Computed values

SCAN+rVV10 predicts that a Rh$_{\mathrm{Be}}$ center in zinc-blende beryllium monosulfide (1 in 27) has a net spin magnetization integrated over the cell of 3 μ_B and a largest single-site spin moment (m$_{max}$) of 1.669 μ_B. DFT-PBEsol predicts that a Sr$_{\mathrm{K}}$ center in F6 Ga1 K2 Li1 (space group Fm$\bar{3}$m) (1 in 6) (remark: doubtful) has a net spin magnetization integrated over the cell of 0.374 μ_B and a largest single-site spin moment (m$_{max}$) of 0.113 μ_B. DFT-HSE06 gives a Zn$_{\mathrm{Mg}}$ center in Gd3 Mg1 O1 (space group R$\bar{3}$m) (1 in 6) (remark: doubtful: the result may have an error that comes from the set-up or the analysis) a net spin magnetization integrated over the cell of 0.009 μ_B. Hartree-Fock predicts that a H$_{\mathrm{O}}$ center (site 2 of 5) in Ba2 O6 Sn1 Ti1 (space group Pmm2) (4.17% H) (remark: doubtful: the run may have ended in a false, metastable or unconverged electronic or spin state) has a net spin magnetization integrated over the cell of 0.000 μ_B and a largest single-site spin moment (m$_{max}$) of 0.000 μ_B. mBEEF gives a Pb$_{\mathrm{Y}}$ center (site 2 of 3) in monoclinic yttrium sesquioxide (space group C2/m) (1 in 12) a net spin magnetization integrated over the cell of 1 μ_B and a largest single-site spin moment (m$_{max}$) of 0.280 μ_B. rVV10 gives a neutral Li$_{\mathrm{i}}$ center in Br2 I4 Sn3 (space group P$\bar{3}$m1) (36-atom cell) (remark: doubtful) a net spin magnetization integrated over the cell of 0.366 μ_B and a largest single-site spin moment (m$_{max}$) of 0.059 μ_B. DFT-PBEsol predicts that a Ti$_{\mathrm{Ru}}$ center in C54 RuAl$_2$ (1 in 8) (remark: doubtful: the cell isn't fully relaxed) has a net spin magnetization integrated over the cell of 0.464 μ_B and a largest single-site spin moment (m$_{max}$) of 0.221 μ_B. vdW-DF2 predicts that O substituting for F in Cs2CaMnF6 (space group Fm-3m) (1 in 18) has a net spin magnetization integrated over the cell of 14 μ_B and a largest single-site spin moment (m$_{max}$) of 4.550 μ_B.